Calculated properties

Calculations on a Ga atom (bonded to 5 O; 3.41 Å from the defect) at interstitial H (charge -1; as a hydroxyl; nearest metals Ga at 2.5 Å, Ga at 2.6 Å, Ga at 2.9 Å, Ga at 3.2 Å and Ga at 3.2 Å) in amorphous Ga<sub>2</sub>O<sub>3</sub> with r2SCAN meta-GGA (remark: not checked against measurements; a learned potential made the glass; it may ionize in a larger cell; metals trap two of the electrons; without the cell's charged background, about 0.2 eV higher per unit of positive charge; with the core hole its sign may differ) yield a Ga 1s XPS binding energy shift (initial-state approximation) referenced to the mean of all Ga sites in the defect-free film of 0.02 eV and a defect-induced initial-state shift in the Ga 1s binding energy of the same atom of 0.00 eV.
With r2SCAN meta-GGA, we obtain for a Ga atom (bonded to 4 O; 2.54 Å from the defect) at two interstitial H from a split H2 (charge 0; as one H on metal and a hydroxyl; the metals nearest to either H are Ga at 1.6 Å, Ga at 2.4 Å, Ga at 2.5 Å, Zn at 2.8 Å and Ga at 3.0 Å) in gallium zinc oxide (amorphous, 5 Ga per 1 Zn) (remark: not checked against measurements; a learned potential made the glass; with the core hole its sign may differ) a Ga 1s XPS binding energy shift (initial-state approximation) referenced to the mean of all Ga sites in the defect-free film of 0.03 eV and a defect-induced initial-state shift in the Ga 1s binding energy of the same atom of 0.63 eV.